Formula	Symmetry	Case	Functional	Result
orthorhombic Ca2VO3	Immm	at T = 300 K	r2SCAN+U	lattice thermal conductivity 24 W/(m K); isotopically pure lattice thermal conductivity 25 W/(m K); lattice thermal conductivity in 100 nm grains 12 W/(m K); lattice thermal diffusivity 8.8 mm²/s; isochoric heat capacity 2.75 MJ/(m³ K); heat capacity weighted anharmonic linewidth percent of frequency 1.0
tetragonal CrNbO4	I41md	at T = 300 K	r2SCAN+U	lattice thermal conductivity 9.6 W/(m K); isotopically pure lattice thermal conductivity 9.6 W/(m K); lattice thermal conductivity in 100 nm grains 6.4 W/(m K); lattice thermal diffusivity 3.4 mm²/s; isochoric heat capacity 2.80 MJ/(m³ K); heat capacity weighted anharmonic linewidth percent of frequency 2.1
tetragonal NaTbO2	I41/amd	at T = 300 K	r2SCAN meta-GGA	lattice thermal conductivity 6.6 W/(m K); isotopically pure lattice thermal conductivity 6.6 W/(m K); lattice thermal conductivity in 100 nm grains 3.7 W/(m K); lattice thermal diffusivity 2.6 mm²/s; isochoric heat capacity 2.55 MJ/(m³ K); heat capacity weighted anharmonic linewidth percent of frequency 3.0
ZrFeRhAl	F-43m	at 600 K	r2SCAN meta-GGA	lattice thermal conductivity 8.9 W/(m K); isotopically pure lattice thermal conductivity 9.1 W/(m K); lattice thermal conductivity in 100 nm grains 6.6 W/(m K); lattice thermal diffusivity 3.3 mm²/s; isochoric heat capacity 2.74 MJ/(m³ K); heat capacity weighted anharmonic linewidth percent of frequency 0.96
tetragonal CdAs2	P41212	at T = 600 K	r2SCAN+rVV10	lattice thermal conductivity 1.8 W/(m K); isotopically pure lattice thermal conductivity 1.8 W/(m K); lattice thermal conductivity in 100 nm grains 1.1 W/(m K); lattice thermal diffusivity 1.2 mm²/s; isochoric heat capacity 1.51 MJ/(m³ K); heat capacity weighted anharmonic linewidth percent of frequency 3.4
orthorhombic Ba4SrS5	Immm	at T = 300 K	r2SCAN+rVV10	lattice thermal conductivity (a) 5.5 W/(m K); lattice thermal conductivity (b) 5.1 W/(m K); lattice thermal conductivity (c) 4.3 W/(m K)
orthorhombic Sr2Sn	Pnma	at T = 600 K	r2SCAN meta-GGA	lattice thermal conductivity (a) 0.58 W/(m K); lattice thermal conductivity (b) 0.59 W/(m K); lattice thermal conductivity (c) 0.60 W/(m K)
orthorhombic Ca2HfO4	Pbam	at T = 300 K	r2SCAN meta-GGA	lattice thermal conductivity 9.2 W/(m K); isotopically pure lattice thermal conductivity 9.3 W/(m K); lattice thermal conductivity in 100 nm grains 6.2 W/(m K); lattice thermal diffusivity 3.6 mm²/s; isochoric heat capacity 2.53 MJ/(m³ K); heat capacity weighted anharmonic linewidth percent of frequency 1.9